crystal; symmetry; functional; elastic shear modulus [GPa]; elastic modulus (E) [GPa]
half-Heusler BiMgLi; No. 216; r2SCAN+rVV10; 26; 62